rutile TiO2 in P42/mnm, tetragonal, oxygen monovacancy (V_O), charge 0, spin 1, about C1 symmetry, nucleus: Ti with 6 O at 2.00 to 2.03 Å, with the most spin / HSE06 hybrid DFT (remark: hardly checked against measurements for such a metal; much of the isotropic part may be the PAW potential's error; the orbital term is left out, and may be large) / principal titanium-47 hyperfine parameter closest to zero: 5.45 MHz / principal titanium-47 hyperfine parameter of intermediate magnitude: 11.0 MHz / ⁴⁷Ti principal hyperfine coupling constant (largest in magnitude): 28.3 MHz / core contribution to A_iso(⁴⁷Ti): 24.1 MHz